Calculated properties

Al in Fm-3m, one phosphorus atom captured by a single vacancy, P coordination: 12 Al, incl. E_f(vacancy), P source: PH3, H2 released
functional: PBEsol on rescaled r²SCAN geometries
remark: not checked against measurements
energy of solution ΔE_sol (ZPE not included): 0.35 eV
zero-point-corrected dissolution energy (zero-point term from r²SCAN): 0.13 eV

Al2Pt in Fm-3m, silver substituting for platinum, Δμi ≤ 0 and vacancy E_f ≥ 0 as the only bounds on the rich limits, no limits from other compounds
functional: DFT (r2SCAN)
remark: not checked against measurements
dissolution energy of Ag from bulk Ag (Pt-rich): 2.79 eV
dissolution energy of Ag from bulk Ag (Al-rich): -0.11 eV

interstitially incorporated Rh in amorphous TiSi2O6, charge state q = +1, electron chemical potential at midgap, average over the cells' most stable sites
functional: DD-PBE0 on r²SCAN geometries
remark: not checked against measurements; a learned potential made the glass; the glass settled further in some cells
solution energy referenced to the isolated Rh atom: -3.12 eV

ScAl in Pm-3m, Ni on Sc's site, rich limits set by the pure elements or spontaneous vacancies, ignoring other compounds
functional: DFT (r2SCAN)
remark: not checked against measurements; may not be converged with the cell's size
dissolution energy of Ni from bulk Ni (Sc-rich): 0.40 eV
dissolution energy of Ni from bulk Ni (Al-rich): -0.59 eV